DFT results

Compound & Space group & Method & ΔE$_f$ [eV atom⁻¹] \\
\hline
Mo1 W5 & P$\bar{3}$m1 & r2SCAN+rVV10 & 0.00 \\
ordered Sn$_{0.5}$Ge$_{0.5}$Se & P2$_1$/c & r2SCAN+rVV10 & -0.34 \\
Ca2 O4 Ti1 & Fd$\bar{3}$m & r2SCAN+U & -3.32 \\
NbSbO5 & Imma & HSE06 & -2.00 \\
Mg3 O4 Ti1 & Pm$\bar{3}$m & r2SCAN & -2.75 \\
Be1 P2 Si1 & P$\bar{4}$m2 & r2SCAN & -0.45 \\
Al3BC & P63/mmc & r2SCAN & -0.19 \\
Y5Si3B & P63/mcm & r2SCAN & -0.62 \\